[DFT-LDA] calcite-type GaBO3 [R-3c]: GH = 114.9 GPa, polycrystalline Young's modulus (Hill) = 293.2 GPa, elastic tensor component C11 = 455.5 GPa, elastic tensor component C12 = 168.6 GPa, elastic tensor component C13 = 124.2 GPa
[SevenNet-l3i5 (machine-learned potential)] Cs2AuO4 [I4/mmm]: softest optical mode frequency at q = 0 (negative if unstable) = -141.9 1/cm
[revPBE+D3] AlN, sheet: E_vac − E_CBM = 1.72 eV
[GGA-PBEsol] Be [P63/mmc], +1.6% biaxial strain in the (0001) plane (remark: doubtful): energy relative to the unstrained structure = 4.186 meV per atom